| crystal | system | functional | remark | trap depth E_c − E_t (0/1-) [eV] | trap level E_t − E_v (0/1-) [eV] |
|---|---|---|---|---|---|
| substitutional nitrogen impurity (N_O) in low-density (5.53 g cm⁻³) amorphous InGaZnO4 | at an O site originally bonded to Zn at 1.96 Å, In at 2.05 Å, In at 2.07 Å | DD-PBE0 | a learned potential made the glass; not checked against measurements, and a related check on crystals missed; a single hole may be bound too weakly; one site in one model | 1.03 | 2.45 |